Computed values

## Pt₃Co (Pm3̄m, No. 221)
r2SCAN results
ΔEf: -0.13 eV/atom